lithium vanadium selenide (Li2VSe2) (Fmm2, no. 42), biaxially strained by +2% in the (001) plane; GGA-PBEsol; magnetic moment per atom 0.60 Bohr magnetons per atom
zirconium chromium molybdenum nitride (ZrCr2MoN4) (P3m1, no. 156); r²SCAN (remark: not the ground state); magnetic moment per atom 0.71 Bohr magnetons per atom
Nd2O2Se (P-3m1), +2% biaxial strain in the (0001) plane; GGA-PBE; magnetic moment per atom 1.20 Bohr magnetons per atom
hafnium titanium nitride (HfTiN2) (P-6m2, no. 187); MACE-MPA-0 (machine-learned potential); volume 10.6 A^3/atom